Simulation summary

With SevenNet-l3i5 (machine-learned potential), we obtain for CdZnSn2SbP3 (P1) (at 8 GPa) a volume of 23.9 Å³ per atom.
With r2SCAN meta-GGA, we obtain for InAl₂P₂Sb (I4̄m2) a theoretical band gap of 1.34 eV.